First-principles data

r2SCAN+D4 run on Cr2PtO8 (space group No. 12) finished: V/N = 12.8 A^3/atom
r²SCAN run on Bi2LaLi3 (space group No. 164) (remark: no self-trapped carrier was found) finished: hole self-trapping energy = 0.00 eV
r2SCAN+rVV10 run on CaSr4O5 (space group No. 166), (10-17) surface plane finished: surface energy σ = 0.98 J m-2
r²SCAN run on IrSnSe (space group No. 61) finished: conduction-band density of states effective mass = 5.36 mₑ, density of states effective mass of holes mdh = 1.45 mₑ, average hole effective mass (r2SCAN) = 0.70 mₑ, minimum energy separation to the next conduction band for states near the CBM = 0.00 eV, m*e along the lightest axis = 1.41 mₑ, largest principal value of the conduction-band effective mass tensor = 3.60 mₑ
r²SCAN run on SbSe2 (space group No. 12), (001) surface plane (remark: on (001), next to Se) finished: r2SCAN activation energy for H2 dissociation from the gas phase = 1.131 eV, r2SCAN dissociative adsorption energy of H2 (adjacent fragments) = 0.36 eV, r²SCAN transition state energy for dissociative chemisorption of H2 = 1.13 eV
r2SCAN+rVV10 run on Y2TeS2 (space group No. 164), no spin finished: V/N = 26.3 A^3/atom
r²SCAN run on Pb3Zr5S (space group No. 193) finished: total magnetic moment per atom = 0.00 μ_B/atom
RPBE run on Ti2InN (space group P63/mmc), (10-10) surface finished: RPBE ΔE_ads(*H) = -0.38 eV, OH adsorption energy (RPBE) = -1.19 eV, RPBE ΔΔE_ads (H − OH) = 0.81 eV